| Crystal | Space group | Case | Method | Remark | Result |
|---|---|---|---|---|---|
| Au2 In1 Mg3 | Pmc21 | Zn on the In site (ZnIn), 1 in 4 | vdW-DF2 | doubtful: it includes the strain energy of another functional's geometry | energy of substitution 0.15 eV |
| Cu1 Ir2 Pd1 | F222 | - | LDA | - | computed band-gap energy 0.00 eV |
| CaPtP | P-3m1 | neutral Pt vacancy, 54-atom cell, from the pure elements | r²SCAN+SOC | doubtful: it includes the strain energy of another functional's geometry | E_f 1.85 eV |
| Co3 Mo1 Ni4(100) | I4/mmm | 8.7 Å film | HSE06 | - | DOS within ~0.2 eV of E_F 0.241 states/eV per atom; spin polarisation of the electronic states near the Fermi level 0.04 %; max. atomic spin moment m_s 2.245 Bohr magnetons |
| Y4Zn2Ge2AsN7 | P1 | middle pair | HSE06 | - | d_min(As–As) 4.337 Å |
| Ac2 Br2 Si1 | - | neutral antisite Si on the Br sublattice (SiBr) in a sheet, 35-atom cell | HISS | - | max. atomic spin moment m_s 0.074 Bohr magnetons |
| copper(I) tetracyanoborate | P-43m | - | MS0 | - | computed maximum gap around the Fermi energy 3.481 eV; computed gap between the highest occupied and lowest unoccupied levels 3.481 eV |
| Ba4 Ca2 Fe1 Ru1 Se12 | C2/m | - | r2SCAN | - | max. atomic spin moment m_s 3.292 Bohr magnetons |
| laurionite-type SrHOI | - | - | PBEsol+D3(BJ) | - | computed band-gap energy 3.68 eV |
| Mo3 Ru4 W1(11-20) | P-6m2 | 4.1 Å film | r2SCAN | - | surface energy σ 2.80 J/m2 |
| Cd1 Te2 Zn1 | P1 | neutral vacancy on the Zn sublattice (VZn) (site 2 of 4), 32-atom cell | BEEF-vdW | - | computed maximum gap around the Fermi energy 0.952 eV; computed gap between the highest occupied and lowest unoccupied levels 0.000 eV |
| Ge1 In1 O3(10-10) | P-31m | 18.5 Å film | r²SCAN-L | doubtful: it includes the strain energy of another functional's geometry | surface energy σ 1.08 J/m2 |
| Cu2 Li1 P2 Yb1(10-10) | P-3m1 | 10.2 Å film | HSE06 | doubtful | WF 5.13 eV |
| Ba1 Ca1 Pb1(101) | P4/nmm | 4.4 Å film | WC | - | EA 2.28 eV |
| Sc5Pt4Sn | P4/mmm | - | r2SCAN | - | volume per atom 18.8 Å^3/atom |
| Sc2ZrIn | I-4m2 | (100) surface, 8.7 Å film | r2SCAN | - | mean nearest-neighbour distance 3.041 Å; vertical distance between the film's topmost and bottommost nuclei 6.592 Å; minimum distance between any two atoms 3.028 Å |